{"compound": "gaseous MoOS", "system": "name: oxosulfidomolybdenum", "method": "ωB97X-D3(BJ)", "zero-point energy correction [eV]": 0.115}
{"compound": "gas-phase dissociative electron attachment e⁻ + Rh(CO)(CNMe) → Rh(CO) + CNMe⁻ (as loosely held pieces)", "system": "CNMe: methyl isocyanide", "method": "CCSD(T)//ωB97X-D3(BJ)", "remark": "not checked against measurements", "reaction threshold energy from thermochemistry at 0 K [eV]": 2.01}
{"compound": "gas-phase dissociative ionization e⁻ + C6H5Cl → Ph + Cl⁺ + 2 e⁻", "system": "parent molecule: chlorobenzene", "method": "B2GP-PLYP-D3(BJ)//ωB97X-D3(BJ)", "remark": "this method's mean absolute error is over its lab check's limit", "reaction threshold energy from thermochemistry at 0 K [eV]": 17.02}
{"compound": "carbon", "space_group": "Fd-3m, no. 227", "system": "Cl substitutional, defect charge +2, spin moment 1 μB, phonon-electron scattering not included", "method": "HSE06 (partly with r2SCAN force constants) + T-matrix and Boltzmann transport", "remark": "the same calculation in r2SCAN missed its lab check on dopants that give free carriers; leaves out scattering by the defect's spin or reorientation; rough, as it's largely extrapolated to long waves; from a small supercell, whose images affect the defect strongly; the force constants are rough", "kL (300 K, defect conc. 1e21 cm⁻³) [W m-1 K-1]": 198}
{"compound": "bcc W(110) with an ordered adlayer of one O atom per primitive surface cell", "system": "single primitive cell in the surface plane, no lateral supercell", "method": "LAK + Boltzmann transport", "remark": "the same calculation in r2SCAN missed its lab check; the layer's order was imposed; the layer has no moiré or disorder to scatter from", "non-specularity 1 − p of electron scattering (0 if specular)": 0.059, "(ρ_film − ρ0)·t/2 for a thick film with two identical surfaces, averaged over current directions [μΩ cm nm]": 0.95, "Δρ·d per surface, thick-film limit, I ∥ [001] [μΩ cm nm]": 1.19, "Δρ·d per surface, thick-film limit, I ∥ [1-10] [μΩ cm nm]": 0.72}
{"compound": "the gas-phase dissociative ionization e⁻ + Mo(OAc)3 → Mo(OAc)2 + OAc⁺ (rearranged) + 2 e⁻", "method": "B2GP-PLYP-D3(BJ)//ωB97X-D3(BJ)", "remark": "not checked against measurements", "reaction threshold energy from thermochemistry at 0 K [eV]": 11.79}
{"compound": "hydroxylated monoclinic ZrO2(-111) (4.5 bridging OH per nm²) with adsorbed SiHCl3", "system": "coverage 0.75 per nm², reacted: split into SiHCl2 (on O and Zr) and Cl (on Zr), 1 Si-Cl bond opened", "method": "RPBE-D3//r2SCAN+rVV10", "remark": "not checked against measurements; other products may be lower", "reactive chemisorption energy, gas-phase reference (negative = exothermic) [eV]": -1.66}
{"compound": "a-SiO2 slab with 4.1 surface OH per nm²", "system": "butanoic acid adsorbed, in-plane cell area 1.45 nm²", "method": "ωB97M-V//r2SCAN+rVV10", "remark": "not checked against measurements; one patch of a glass that a learned potential made; the slab has a lower form", "energy of molecular adsorption, with negative values meaning bound [eV]": -1.31}
{"compound": "aqueous-phase rupture of the Si–O linkage by the OH⁻ ion in hafnium silicate modeled as the cluster Si(OH)3-OHf(OH)3", "system": "extra explicit waters: 3, etchant: 1 M, mechanism: associative", "method": "PBE0-D3(BJ)/SMD//B3LYP-D4", "remark": "this method missed its lab check; the change with temperature is unreliable; the metal has fewer neighbors than in many solids, so may react far more easily than its film; the metal may hold too few waters; forms with a further bridge, which can be much lower, were left out", "log10 of the Eyring rate constant per bond (s⁻¹) at 80 °C and 1 M etchant": 0.3}
{"compound": "SiOCN (amorphous, 11 at% H, model formula Si40O40N18C10H14)", "system": "reaction Si-C + NH3 → Si-NH2 + H-C of one molecule with one Si-C bond, at one 1.98 Å bond picked for a low transition state and for a low product, with the attacked Si bonded to 2 O, 1 N and 1 C, and the leaving C to 2 H and 2 Si at angles of 97°, 109° and 140° to the bond", "method": "r2SCAN+rVV10", "remark": "not checked against measurements; the glass is a bond-switching model; other bonds change too", "insertion energy of the intact molecule from the gas phase to a site beside the bond in the empty glass [eV]": -0.39}
{"compound": "gas-phase dissociative electron attachment e⁻ + MoMeCl2 → MoMeCl⁻ + Cl", "method": "CCSD(T)//ωB97X-D3(BJ)", "remark": "not checked against measurements", "reaction threshold energy from thermochemistry at 0 K [eV]": 2.46}
{"compound": "gas-phase dissociative electron attachment e⁻ + GeMe3(NMe2) → GeMe2(NMe2)⁻ + CH3", "method": "PBE0-D3(BJ)//ωB97X-D3(BJ)", "remark": "not checked against measurements", "reaction threshold energy from thermochemistry at 0 K [eV]": 2.00}
{"compound": "gaseous isopropoxodimethylaluminium dimer ([AlMe2(OiPr)]2)", "system": "Al atom (bonded to 2 O and 2 C; one of 2 alike), isolated molecule", "method": "HSE06 ΔSCF on r2SCAN+rVV10 geometries", "remark": "its lab check passed, but lacked some of these elements", "Al 2p3/2 CLS relative to Al coordinated to 3 Cl in an isolated AlCl3 molecule [eV]": -3.86}
{"compound": "the gas-phase dissociation GaCl2(StBu) → GaCl2 + StBu", "method": "ωB97M-V//ωB97X-D3(BJ)", "remark": "not checked against measurements", "bond dissociation energy (BDE) at 0 K [eV]": 3.33}
{"compound": "fluorite-type In2Pt", "method": "r2SCAN meta-GGA", "remark": "not checked against measurements", "squared free-carrier (Drude) plasma energy [eV²]": 63.4}
{"compound": "the reaction CH3NHCCH2* → CH2CNHCH2* + H* on Ni(111)", "method": "rev-vdW-DF2", "C-H bond length in the transition state (breaking bond) [Å]": 1.49, "ν‡ (magnitude of the imaginary frequency, fixed slab) [1/cm]": 943, "q_ads(TS), net Bader charge [e]": -0.40, "zero-point energy correction to the forward activation energy [eV]": -0.19}
{"compound": "wurtzite zinc oxide", "system": "vacancy on the Zn sublattice neighboring a substitutional Sn impurity at the Zn site, charge +2, spin 1, about Cs symmetry, nucleus: O with 4 Zn at 1.95 to 1.99 Å, 3.0 Å from the atom with the most spin, mean of 2 alike", "method": "HSE06 hybrid DFT", "smallest-magnitude principal value of the ¹⁷O hyperfine tensor [MHz]": 0.84, "¹⁷O HFC principal value Aii (second largest in magnitude) [MHz]": 0.88, "largest-magnitude principal value of the ¹⁷O hyperfine tensor [MHz]": -8.95, "core correction A1c to the ¹⁷O Fermi-contact hyperfine coupling [MHz]": 2.73}
{"compound": "HfO2 on Al2O3 (both amorphous)", "system": "Hf atom (bonded to 7 O at 1.97 to 2.50 Å; 3.4 Å from the defect's centre; 1.0 Å into the amorphous HfO2 from the interface) at interstitial H (charge +1; 1.9 Å into the amorphous Al2O3 from the interface) in a stack", "method": "PBEsol ΔSCF on HSE06 geometries", "remark": "atoms' shifts narrowly missed their lab check; one small model of the interface; the frozen core made Hf's shifts 21% too large in test molecules", "Hf 4f CLS vs. mean BE inside defect-free a-HfO2 [eV]": 0.58, "Hf 4f core-level shift in the initial-state approximation, relative to the average for atoms inside the amorphous HfO2 in the absence of the defect [eV]": 0.49, "core-hole relaxation contribution to the Hf 4f chemical shift vs. the defect-free a-HfO2 interior average [eV]": 0.09}
{"compound": "β-silicon nitride", "space_group": "P63/m, no. 176", "system": "interstitial H atom neighboring a substitutional C impurity at the Si site, net magnetization 0 μB (q = -1), 1 μB (q = -2)", "method": "r2SCAN meta-GGA", "remark": "it has rearranged away from the named sites; one charge is never the lowest (negative U); such energies were too low in their lab check", "vertical optical ionization energy, electron to the conduction band, initial charge state -2 [eV]": 2.78, "vertical emission energy for radiative capture of a hole by the defect in charge state -2 [eV]": 2.21}
{"compound": "bare TiN(100) slab", "system": "reaction [C3H7O]* + Ru(EtCp)2 → EtCp* + [C3H7O]Ru(EtCp) (Ru(EtCp)2 = bis(ethylcyclopentadienyl)ruthenium) at a full inhibitor layer of isopropanol (bound by iPrOH → C3H7O* + ½ H2; 5.0 per nm²), less one molecule per cell,, cell footprint 1.78 nm², gas pressure set to 10 Pa", "method": "transition-state theory on r2SCAN+rVV10", "remark": "not checked against measurements; from a constrained structure, not a true saddle; with estimated vibrations", "log10(ν / s⁻¹) of the reaction out of the adsorbed state at 250 °C": 13.5, "log10 of the first-order rate constant for reaction of the adsorbed species, in s⁻¹, at 250 °C": -40.0}
{"compound": "gas-phase ion-pair formation e⁻ + WCpH → WH⁺ + Cp⁻ + e⁻", "method": "CCSD(T)//ωB97X-D3(BJ)", "remark": "not checked against measurements", "reaction threshold energy from thermochemistry at 0 K [eV]": 10.32}
{"compound": "the aqueous conversion of [Pb(C2H7NO)(H2O)4]²⁺ (distorted pentagonal pyramidal, singlet, ligand bound by 1 alcohol OH and 1 amine N, protonated at coordinated alcohol O) to [Pb(C2H7NO)(H2O)3]²⁺ (square pyramidal, singlet, ligand bound by 1 alcohol OH and 1 amine N, protonated at coordinated alcohol O)", "system": "balanced by liquid water; ligand, in any protonation state: ethanolamine", "method": "PBE0-D3(BJ)/SMD//B3LYP-D4 with no outer waters", "remark": "not checked against measurements", "standard-state Gibbs free energy change (25 °C) [kJ mol⁻¹]": -4.3}
{"compound": "beta-Ga2O3", "space_group": "C2/m", "system": "Ge on Ga's site next to interstitial O, in its lowest form at each charge", "method": "HSE06 hybrid DFT", "remark": "the pair may not be bound; not checked against measurements", "Ω_rel for q = +2 with EF at the valence-band maximum [Å^3]": 9.0, "defect relaxation volume in charge state +2 at EF = E_CBM [Å^3]": 23.8}
{"compound": "the reaction CNH2* → CNH* + H* on Mo(111)", "method": "harmonic transition-state theory on rev-vdW-DF2", "remark": "this method missed its lab check on barriers", "log10 k_fwd (s⁻¹) at 200 °C": 6.0, "log10 k_fwd (s⁻¹) at 300 °C": 7.3, "log10 k_fwd (s⁻¹) at 400 °C": 8.3, "log10 of the reverse rate coefficient in s⁻¹ per surface site at 300 °C, for unit coverages of the reacting species": 1.8}
{"compound": "pseudomorphic Pt overlayer on Au(111)", "method": "GGA-PBEsol", "remark": "the same calculation in r2SCAN+rVV10 missed its lab check on wetting", "differential formation energy per atom of monolayer 1, unstrained bulk metal reference (wetting if negative) [eV]": 0.46, "per-atom energy of added monolayer 2 with the unstrained bulk metal as zero [eV]": 0.23, "per-atom energy of added monolayer 3 with the unstrained bulk metal as zero [eV]": 0.01, "Δγ = (EML/sub − E_sub − N E_bulk)/A [J m⁻²]": 1.03, "ΔE_bury per atom (first ML beneath one substrate layer) [eV]": -0.31}
{"compound": "solid Mo(C16H20)(Me)2 (C16H20 has SMILES CC(C)(c1ccc[cH-]1)C(C)(C)c1ccc[cH-]1)", "system": "molecular crystal, SG P21/c, 4 f.u./primitive cell, hypothetical packing modeled on the W analog", "method": "r2SCAN-D4//rev-vdW-DF2", "remark": "the same calculation in rev-vdW-DF2 missed its lab check on differences between like compounds", "static sublimation energy without vibrational contributions [kJ mol⁻¹]": 103.9, "heat of sublimation at 298 K (approximated as static energy − 2RT) [kJ mol⁻¹]": 98.9, "D4 dispersion correction to the static sublimation energy [kJ mol⁻¹]": 71.4}
{"compound": "YAG (Y3Al5O12)", "space_group": "Ia-3d", "system": "B on Al's site, on the 24d site with 4 O neighbours at a mean 1.77 Å", "method": "r2SCAN with HSE06 band edges + a polaron self-interaction correction", "remark": "a charge may not be stable; such peaks were too low in GaN", "photoluminescence peak energy for radiative recombination of a conduction-band electron with the defect in charge state +1 [eV]": 3.19}
{"compound": "wurtzite Al0.75Sc0.25N with Ga on 16.7% of the cation sites", "system": "(0001) film at -3% biaxial strain, one quasi-random Al28Sc12Ga8N48 cell", "method": "r2SCAN+rVV10", "remark": "this method missed its lab check", "ε∞ (E ⊥ c)": 4.94, "ε∞ parallel to c": 5.16}
{"compound": "wurtzite GaN with F replacing N at the 180° domain wall on (10-10)", "system": "zigzag IDB*, defect charge +2 e, 1 defect/99 Å² of domain wall, wall constrained to stay flat while moving", "method": "r2SCAN on r2SCAN+rVV10 geometries", "remark": "not checked against measurements", "pristine-wall migration barrier for the same area of wall [eV]": 3.418}
{"compound": "monoclinic hafnium oxide", "space_group": "P21/c, no. 14", "system": "substitutional Sr impurity at the Hf site, overall spin moment 0 μB when the defect charge is 0, 1 μB when it is -1, metastable arrangement when it is -1", "method": "r2SCAN meta-GGA", "remark": "one charge is never the lowest (negative U); such values missed their lab check", "lattice relaxation energy in charge state -1, starting from the relaxed structure of charge state 0 [eV]": 4.12}
{"compound": "HfO2 on Ga-terminated GaAs(001)", "system": "model's 12 Hf atoms bonded to seven O in the amorphous HfO2 in a stack", "method": "PBEsol on HSE06 geometries", "remark": "atoms' shifts narrowly missed their lab check; one small model of the interface; the frozen core made Hf's shifts 21% too large in test molecules", "average initial-state binding-energy shift ΔEB of the Hf 4f level from its mean in the interior of the amorphous HfO2 [eV]": 0.10, "min ΔEB(Hf 4f, initial state) relative to the amorphous HfO2 interior mean [eV]": -0.23, "highest initial-state Hf 4f CLS from the average line in the interior of the amorphous HfO2 [eV]": 0.68}
{"compound": "F⁻ attack on a Ge(GeH3)2(OH)-SiH3 cluster representing SiGe with Ge–Si bond rupture in aqueous medium", "system": "3 more waters included explicitly, 1 mol dm⁻³ etchant, proceeds directly with no adduct", "method": "ωB97M-V/C-PCM//B3LYP-D4", "remark": "this method missed its lab check; ωB97M-V's barriers for Ge and SiGe are far above those from measured etch rates", "Gibbs free energy of activation ΔG‡ at 25 °C for the greatest climb from the reactants or any previously reached minimum [kJ mol⁻¹]": 136.6, "log10 of the Eyring rate constant per bond (s⁻¹) at 25 °C and 1 M etchant": -11.1}